First-principles data

Rb2Hg3Ti2S8 (P-1)
functional: MS0
remark: doubtful: it includes the strain energy of another functional's geometry
formation energy from the elements: -0.9 eV/atom

MgHg2ZnTe4 (R3m)
functional: PET-OMat-S (machine-learned potential)
lowest optical phonon frequency at Γ (imaginary shown as negative): 18.65 cm^-1

In6GaN7 (R3), uniaxial [1-100] strain of +2.4%, laterally clamped
functional: HSE06
calculated E_g (direct): 0.600 eV

GaSiSbN4 (R3)
functional: PET-MAD-S 1.6 (machine-learned potential)
lowest optical phonon frequency at Γ (imaginary shown as negative): -69.77 cm^-1

Sr2RhNiSi2 (P-4m2)
functional: vdW-DF3-opt2
average volume per atom: 23 Å³/atom

MnCu4S5 (I-4), +2% biaxial (001) strain at constant perpendicular cell length
functional: HSE06
net spin moment: 0.1 μB/atom

C2N2S (Pbca), (100)-plane biaxial strain: +1%
functional: r²SCAN+D3(BJ)-ATM
conduction-band effective mass: 1.66 m_e

RuCo2Ni (Cm), at 8 GPa
functional: r2SCAN
density of states N(E) averaged over approximately E_F ± 0.2 eV: 1.037 states/eV per atom
Fermi velocity averaged over the Fermi surface: 2.879 10⁵ m/s
near-E_F spin polarization: -31.52 %
maximum spin magnetic moment on a single atom: 1.883 μB